Simulation summary

Formula  System  Functional  Remark  Shortest Ta–N interatomic distance involving the solute [Å]  Shortest Ta–Ir interatomic distance involving the solute [Å]  Shortest Ta–Si interatomic distance involving the solute [Å]  net Bader charge of the Ta solute [e]  Hirshfeld magnetic moment on the Ta solute atom [μ_B]  Voronoi atomic volume of segregated Ta [Å^3]
Ta at the Ir(111)/β-Si3N4(0001) coincidence interface  site of lowest segregation energy, one solute atom per 1.60 nm², near-coincidence match of 25:3 surface cells, in-plane rotation 30°, misfit accommodated by straining Si3N4 3.2% and 3.2%  r²SCAN  an idealized interface, with no sites tried inside the Si3N4  1.99  2.58  2.72  1.94  0.00  14.3